First-principles data

trigonal Fe5Sn (P-3m1) by GAM => density of states within about 0.4 eV of the Fermi energy 0.634 states/eV per atom, spin polarization P close to the Fermi level -44.92 %, largest local magnetic moment (spin contribution) 2.686 Bohr magnetons